Computed values

Within HSE06 hybrid DFT, Pb4CdSe2Te3 [R3m] is found to have a calculated smallest direct gap of 0.885 eV. Within PBE0-1/3, In2Te5 [I4/m, no. 87] is found to have a calculated smallest direct gap of 2.834 eV. Within HSEsol, F6HfRbTl [P312, no. 149] (on the lattice of CsTlHfF6) is found to have a calculated smallest direct gap of 6.500 eV. CaSe6Sr [P-4, no. 81] was studied in GGA-PBEsol, where its calculated smallest direct gap equals 1.124 eV. RbS4Sb2Tl [C2, no. 5] was studied in HSE06 hybrid DFT (remark: doubtful: it relaxed to a cell whose proportions differ from the given one's by over 8%), where its calculated smallest direct gap equals 2.153 eV. Within CAM-B3LYP, GePb2Te3 [P-3m1, no. 164] (at 6 GPa) is found to have a calculated smallest direct gap of 3.014 eV. Within HSE06+D3, CaClI [C2/m, no. 12] (+1.5% uniaxial strain along [001]) is found to have a calculated smallest direct gap of 5.356 eV, an energy relative to the unstrained cell of 0.697 meV/atom and a uniaxial stress, positive in tension of 0.450 GPa. Mg4ZnSe5 [R3m] (+1.5% uniaxial strain along [1-100]) was studied in MS-PBEl, where its calculated smallest direct gap equals 2.330 eV. SSe2Sr3 [P-3m1, no. 164] (+1% uniaxial strain along [1-100], other dimensions held) was studied in LAK, where its calculated smallest direct gap equals 3.403 eV. Within r²SCANh, O6SeSnSr [P312, no. 149] (on the lattice of CaSnSeO6) is found to have a calculated smallest direct gap of 4.302 eV. Within r2SCAN meta-GGA, vacancy-ordered double perovskite Cs2PbCl6 [Fm-3m] (on the lattice of Cs2GeCl6) is found to have a calculated smallest direct gap of 1.593 eV. MgPb2Se3 [P-3m1, no. 164] (+2.4% biaxial strain in the (0001) plane) was studied in B3LYP, where its calculated smallest direct gap equals 1.436 eV. Within r2SCAN meta-GGA, Al2PSb [Pmc2_1, no. 26] (at 4 GPa) is found to have a calculated smallest direct gap of 1.144 eV. Within DD-RSH-CAM, Ag2TlPBr6 [R-3] is found to have a calculated smallest direct gap of 3.226 eV. Within HSE06 hybrid DFT, Br6Li2NaP [R-3, no. 148] is found to have a calculated smallest direct gap of 3.690 eV and a hole mass (harmonic mean over directions) of 2.964 m_e. AlAs3GaIn [Cm, no. 8] was studied in r2SCAN meta-GGA, where its calculated smallest direct gap equals 1.040 eV.